Simulation summary

Task: estimate the PBEsol on r2SCAN geometries result for Nb at an interstitial site in CHf [Fm-3m] (remark: not checked against measurements).
Answer: Nb defect formation energy (reference: elemental bulk Nb) 9.96 eV

Q: What does B2GP-PLYP-D3(BJ)//ωB97X-D3(BJ) give for Pd(OH)(Me-amd) + e⁻ → Pd(OH) + Me-amd⁻ (gas-phase DEA) (Me-amd: N,N'-dimethylacetamidinato) (remark: not checked against measurements)?
A: The reaction threshold energy from thermochemistry at 0 K is 1.25 eV.

Task: estimate the PBE0-D3(BJ)/SMD//B3LYP-D4 result for the aqueous cleavage of the Ge-H bond of GeH3-H by F⁻ with NH4⁺ (3 further explicit waters, etchant at 1 mol/L, its parts already together, direct path with no adduct) (remark: this method missed its lab check; ωB97M-V's barriers for Ge and SiGe are far above those from measured etch rates).
Answer: Gibbs free energy barrier at 25 °C (largest rise from the reactants or any preceding minimum) 140.9 kJ/mol and log10 of the pseudo-first-order Eyring rate constant per bond in s⁻¹ at 25 °C and 1 mol/L preassociated etchant -11.9

Q: What does ωB97X-D3(BJ) give for the gas-phase ligand exchange TaH(CH3)2Cl2 + SiH4 → TaH2(CH3)Cl2 + SiH3CH3?
A: The activation entropy ΔS‡ at 298 K and 1 bar for the singlet pathway from isolated reactants is -175.3 J/(mol K) and the zero-point energy correction to the activation enthalpy from separated reactants (singlet pathway) is 18.5 kJ/mol.

Q: What does optB88-vdW//rev-vdW-DF2 give for CNH2 adsorbed on Al-terminated D023-ZrAl3(110) (remark: the same calculation in rev-vdW-DF2 missed its lab check)?
A: The formation energy referenced to gas-phase CH4, NH3 and H2 is 1.61 eV.

Task: estimate the r²SCAN result for an O atom (bonded to 3 Ga; 2.36 Å from the defect) at an O vacancy holding two H (charge +2; as one H on metal and a hydroxyl; the missing O was bonded to 3 Ga and 1 Zn; nearest metals Ga at 1.8 Å, Ga at 2.0 Å, Ga at 2.4 Å, Zn at 2.7 Å and Ga at 3.5 Å) in a-InGaZnO (In:Ga:Zn = 1:4:1) (remark: such values missed their lab check; a learned potential made the glass).
Answer: ¹⁷O quadrupolar coupling constant C_Q 6.32 MHz and ηQ 0.51

Q: What does r2SCAN on HSE06 geometries give for As on Si's site next to Be on Si's site in 4H-SiC [P63mc] (4H polytype, charge 0, spin 1/2, on the hexagonal site of Si and the quasi-cubic site of Si, about C1 symmetry, nucleus: Si with 4 C at 1.86 to 1.90 Å, 1.86 Å from the atom with the most spin, the 2nd highest in isotropic coupling's size of 3 such) (remark: the isotropic part lacks core polarization)?
A: The ²⁹Si isotropic hyperfine coupling constant is 25.0 MHz and the ²⁹Si anisotropic HFCC A_aniso (A∥ = A_iso + 2A_aniso) is 0.74 MHz.

Q: What does HSE06 give for fluorine substituting for oxygen in amorphous InGaZnO4 (on a host O site, original nearest neighbours Ga (1.84 Å), Ga (1.88 Å) and Zn (2.03 Å)) (remark: a learned potential made the glass; not checked against measurements; one site in one model; one of its charges may have a lower form; includes a lasting rearrangement of the glass; in a larger cell the conduction band may take its electrons)?
A: The transition level (1-/1+) below Ec is -1.23 eV.